Simulation summary

Calculations on Cl incorporated on the C sublattice (Cl_C) in 4H-SiC (P6_3mc, No. 186) (4H crystal, hexagonal (h) carbon lattice site, Q = +2, electron spin 1/2, roughly Cs defect geometry) with r2SCAN on HSE06 geometries yield a total spin-up minus spin-down population of the C atoms of 0.27 electrons, a total spin-up minus spin-down population of the Cl atoms of 0.02 electrons and a total spin-up minus spin-down population of the Si atoms of 0.71 electrons.
With DD-PBE0 on HSE06 geometries, we obtain for the P–C complex (P_Si–C_O) in α-quartz SiO2 (q = 0, S = 1/2, approximately C1 symmetry) a total spin-up minus spin-down population of the C atoms of 0.80 electrons, a total spin-up minus spin-down population of the O atoms of 0.12 electrons, a total spin-up minus spin-down population of the P atoms of 0.06 electrons and a total spin-up minus spin-down population of the Si atoms of 0.02 electrons.